single Ta atom adsorbed on Cu(110)
functional: transition-state theory on PBEsol with r²SCAN+rVV10's prefactor
remark: the same calculation in r2SCAN+rVV10 missed its lab check on barriers; the adatom is metastable, as it's lower once it enters or rearranges the surface
surface-diffusion hop rate per path, second-lowest-barrier direction, 25 °C: 5.5e-29 s⁻¹
surface-diffusion hop rate per path, second-lowest-barrier direction, 100 °C: 8.7e-21 s⁻¹
surface-diffusion hop rate per path, second-lowest-barrier direction, 250 °C: 1.9e-11 s⁻¹
surface-diffusion hop rate per path, second-lowest-barrier direction, 400 °C: 2.9e-06 s⁻¹

lone Au atom adsorbed on Cl-covered Si(100)-2×1 (two Cl per dimer, one on each Si atom)
functional: transition-state theory on PBEsol with r²SCAN+rVV10's prefactor
remark: the same calculation in r2SCAN+rVV10 missed its lab check on barriers; it lies within the top layers, so is no ordinary adatom
surface-diffusion hop rate per path, second-lowest-barrier direction, 25 °C: 0.0011 s⁻¹
surface-diffusion hop rate per path, second-lowest-barrier direction, 100 °C: 0.92 s⁻¹
surface-diffusion hop rate per path, second-lowest-barrier direction, 250 °C: 1900 s⁻¹
surface-diffusion hop rate per path, second-lowest-barrier direction, 400 °C: 130000 s⁻¹